DFT results

According to r2SCAN, GdFeO3-type TbGaO3 has an E_form of -3.0 eV atom⁻¹.
At the r²SCAN+rVV10 level, monoclinic Pb6Se5 [C2/m] shows an E_form of -0.5 eV atom⁻¹.
According to r2SCAN, trigonal HgGeTeO6 [P312] has an E_form of -1.2 eV atom⁻¹.
According to r²SCANh, orthorhombic barium metaniobate [C222_1] has an E_form of -3.1 eV atom⁻¹.
At the r2SCAN level, hexagonal CaPt5 [P6/mmm] shows an E_form of -0.6 eV atom⁻¹.
According to r²SCAN+rVV10, rhombohedral TlBS2 [R-3m] has an E_form of -0.6 eV atom⁻¹.
At the r²SCAN+rVV10 level, orthorhombic NaPb4S5 [Immm] shows an E_form of -0.7 eV atom⁻¹.
At the r2SCAN level, orthorhombic Y5AsS4 [Immm] shows an E_form of -2.2 eV atom⁻¹.
At the r²SCAN+rVV10 level, rhombohedral Li3Cd8 [R-3m] shows an E_form of -0.2 eV atom⁻¹.
According to r2SCAN, rhombohedral Ta3W5 [R-3m] has an E_form of -0.1 eV atom⁻¹.
At the r2SCAN level, orthorhombic ordered InAs0.25P0.75 [Amm2] shows an E_form of -0.4 eV atom⁻¹.
At the r2SCAN level, Sc2MgRh5B2 [P4/mbm] shows an E_form of -0.9 eV atom⁻¹.
According to r²SCAN+rVV10, rhombohedral KCd4As3 [R-3m] has an E_form of -0.3 eV atom⁻¹.
According to r2SCAN, NdMgHg [P-62m] has an E_form of -0.5 eV atom⁻¹.
According to r²SCAN+rVV10, monoclinic ZnBeGe2N4 [Pc] has an E_form of -0.6 eV atom⁻¹.
At the r²SCAN+rVV10 level, chalcopyrite copper aluminum diselenide shows an E_form of -0.7 eV atom⁻¹.